Computed values

Ti5Al2Sn (I4/mmm) by PBEsol => net magnetic moment μ 0.0 μB/atom
CsEuAsTe3 (P21/c) by HSE06 => calculated bandgap 1.4 eV
Ca2Ni12As7(10-10) (P-6), slab: large by r2SCAN => H adsorption energy (r2SCAN) -0.64 eV, DFT-r2SCAN CH3 adsorption energy 0.36 eV, E_ads(H) − E_ads(CH3) (r²SCAN) -1.00 eV
MnIn36Te18Se17 (P3m1) by r2SCAN+rVV10 => net magnetic moment μ 0.0 μB/atom
NaCuAu (P4/nmm) by r2SCAN+rVV10 => calculated bandgap 0.0 eV
AgMg2InS4 (Pmn21) by r2SCAN => high-frequency dielectric constant ε_∞ (r2SCAN) 4.77
Ni4Rh3 (I4/mmm) by r2SCAN => shear modulus 116 GPa, Young's modulus 297 GPa
Ca2Hf7O16 (R-3) by r2SCAN+rVV10 => bulk modulus 199 GPa
Cu2ZnSiSe3S (Cm) by HSE06 => calculated direct band gap 1.78 eV, theoretical density 4.92 g cm⁻³, energy relative to competing phases 10 meV atom⁻¹
MgHg2S3 (Imm2) by PBE0 => enthalpy of formation -0.7 eV/atom
SiBr2Cl (C2/m) by HSE06 => calculated direct band gap 5.40 eV
Ti3Nb2Mo(10-1) (P21/m) by r2SCAN => vacuum work function 4.5 eV
6H-Ba4Ta2O9 (P63/m) by DD-r2SCANH with spin-orbit coupling => calculated bandgap 6.8 eV
CuC6N4H6 (P21/c) by HSE06 => calculated direct band gap 2.97 eV
chalcopyrite AgGaTe2 by HSE06 with spin-orbit coupling where it matters, at 300 K => density of states effective mass of holes calculated with the HSE06 hybrid functional 0.34 m₀
olivine-type Mg2SnSe4(010) by r2SCAN => E_ad (intact H2, r2SCAN) -0.28 eV
BaCr2O4 (Pmmn) by r2SCAN+U => maximum local magnetic moment 2.42 μ_B, magnetic polarization J 0.00 T, energy by which FM order is favored over the best competing order -21 meV per magnetic atom
CdC6O4N2H2 (P21/c) by HSE06 => calculated direct band gap 4.24 eV
Y4Te3Se4 (C2/m) by r2SCAN+rVV10 => theoretical density 5.38 g cm⁻³, energy relative to competing phases 11 meV atom⁻¹, cohesion energy 5.08 eV/atom
MgCuAg2 (I4/mmm) by r2SCAN => shear modulus 30 GPa, Young's modulus 83 GPa
CaF2-type NiSi2 by r2SCAN => elongation of the Wulff shape 1, flatness of the Wulff construction 1, Wulff-shape surface energy Σγ_hkl A_hkl/ΣA_hkl 1.21 J m⁻², formation energy of a 5 nm nanoparticle -0.227 eV/atom, sphericity Ψ of the equilibrium particle shape 0.95, area fraction of {100} facets in the Wulff shape 1.1 %
K2NaAu4 (R-3m) by r2SCAN+rVV10 => enthalpy of formation -0.2 eV/atom
MnCoGe (Pnma) by r2SCAN => theoretical density 7.96 g cm⁻³, energy relative to competing phases 21 meV atom⁻¹, cohesion energy 4.17 eV/atom
Ca2Pd6Sb (Fm-3m), (111) surface by r2SCAN => vacuum work function 4.3 eV